HgCdBeSe3 (Cm, no. 8) by PET-OMAD-S+D3(BJ) (machine-learned potential) (remark: without LO-TO splitting) → highest optical phonon frequency at Γ 501 cm-1